First-principles data

3C-SiC, Ru replacing Si, 3C polytype, charge +1, spin 1/2, about D2d symmetry, nucleus: Si with 4 C at 1.88 to 1.89 Å, 6.17 Å from the atom with the most spin, mean of 4 alike / HSE06 / local spin population from Voronoi analysis 0.002 electrons / p-projected spin magnetization within the atom's PAW sphere 0.001 electrons
HfO2 [Pca21], F on O's site next to La on Hf's site, charge -1, spin 1/2, on the O site with 3 Hf at a mean 2.10 Å, about C1 symmetry, nucleus: Hf with 7 O at 2.03 to 2.26 Å, 5.74 Å from the atom with the most spin / PBEsol on HSE06 geometries (remark: this charge is never the stable one; the electron may be partly the host's own) / local spin population from Voronoi analysis 0.005 electrons